DFT results

* Cd3HgSe2Te2 (Cm), S_Te (next to 2 Cd and 2 Hg), 1/8 substitution: DFT-r2SCAN substitution energy -0.24 eV
* Ga3AlNAs3 (Pmm2), Cd_Ga (site 3 of 3), 1/12 substitution: DFT-r2SCAN substitution energy 0.74 eV
* Ta2AlC MAX phase, Fe_Al, 1/8 substitution: SevenNet-l3i5 (machine-learned potential) substitution energy 1.83 eV
* Hg3Zn2Te5 (mercury zinc telluride) (Cm), Se_Te (site 4 of 5), 1/15 substitution: SOGGA (remark: doubtful: it includes the strain energy of another functional's geometry) substitution energy -0.14 eV
* Nb5Si4 (niobium silicide) (P63/mcm), Ge_Si (8-fold site), 1/16 substitution: DFT-HSE06 substitution energy 0.68 eV
* SbAsTe3 (C2/m), S substituting for Sb, 1 in 6: PET-OMat-S (machine-learned potential) (remark: doubtful: it includes the strain energy of another functional's geometry) substitution energy 1.50 eV
* Ba2BiTaO6 (barium bismuth tantalum oxide) (R-3), Te_Bi, 1/4 substitution: SCAN+rVV10 (remark: doubtful: it includes the strain energy of another functional's geometry) substitution energy 1.72 eV
* LaPdAs (lanthanum palladium arsenide) (P63/mmc), Ge_As, 1/8 substitution: MACE-MPA-0 (machine-learned potential) substitution energy 0.93 eV
* Pd6SiSb2 (P31m), Bi substituting for Sb, 1 in 12: SevenNet-0 (machine-learned potential) substitution energy 0.59 eV
* Ge3Si (C2), Ga_Si (next to 3 Ge and 1 Si), 1/6 substitution: rSCAN (remark: doubtful: it includes the strain energy of another functional's geometry) substitution energy 0.41 eV
* CaMgS2O8 (P-3m1), Au_Mg, 1/6 substitution: MACE-MPA-0+D3(BJ) (machine-learned potential) substitution energy 7.74 eV
* intermetallic Zr3Pt4 (R-3), Pd_Pt (site 1 of 3), 1/16 substitution: PET-OMat-S (machine-learned potential) substitution energy 0.44 eV
* two-layer pseudowollastonite (CaSiO3) (C2/c), Cr substituting for Si (site 2 of 2), 1 in 6: DFT-r2SCAN substitution energy 3.48 eV
* La2Fe2GeSi (P4mm), Ga substituting for Si, 1 in 4: DFT-HSE06 (remark: doubtful: it includes the strain energy of another functional's geometry) substitution energy 1.07 eV
* HfS3 (hafnium sulfide) (P21/m), Al_Hf, 1/8 substitution: MACE-MPA-0+D3(BJ) (machine-learned potential) substitution energy 3.42 eV
* La6IrTe2 (lanthanum iridium telluride) (P31m), P_Te, 1/6 substitution: PET-OMat-S (machine-learned potential) substitution energy 0.39 eV
* W5MoN6 (P3m1), Ta substituting for W (site 5 of 5), 1 in 20: AM05 (remark: doubtful: it includes the strain energy of another functional's geometry) substitution energy -1.01 eV
* HfTiGe2O8 (Cm), N_O (site 4 of 8), 1/24 substitution: DFT-PBEsol substitution energy 4.66 eV
* intermetallic ZrPt2Ag (I4/mmm), Ga_Pt, 1/16 substitution: DFT-r2SCAN substitution energy 1.21 eV
* CsCaAt3 (P63/mmc), Rb substituting for Cs, 1 in 6: DFT-r2SCAN (remark: doubtful: a reported test of magnetic order or of stability may not show what is said of it) substitution energy 0.35 eV
* CsRb3K2As2 (P3m1), Sn substituting for As (next to 1 Cs, 3 K and 7 Rb), 1 in 8: DFT-PBEsol substitution energy 1.28 eV
* In6GaAs6Sb (Cm), Si_As (site 2 of 6), 1/18 substitution: r²SCAN+D3(BJ) (remark: doubtful) substitution energy 1.57 eV
* intermetallic Pt4In (C2/c), Cd_In, 1/6 substitution: optB88-vdW (remark: doubtful: it includes the strain energy of another functional's geometry) substitution energy 0.49 eV
* intermetallic Ti2CoAl (Cm), vanadium-on-titanium substitution (3-fold site), 1/18 substitution: DFT-PBEsol substitution energy 0.26 eV